First-principles data

Formula & Space group & System & Functional & ΔE vs. the undeformed cell [meV atom⁻¹] & Longitudinal stress in uniaxial tension (+) or compression (−) [GPa] \\
\hline
BiIn$_3$O$_6$ & R3, no. 146 & +2% uniaxial strain along [11-20] & PET-OMAD-S (machine-learned potential) & 2.468 & 2.977 \\